Simulation summary

[r²SCAN] cobalt-iron-silicon-boron metallic glass (35 at.% Co, 27 at.% Fe, 14 at.% Si and 24 at.% B) (remark: a learned potential made the glass; this method failed its lab check): lattice thermal conductivity at 300 K = 0.84 W m-1 K-1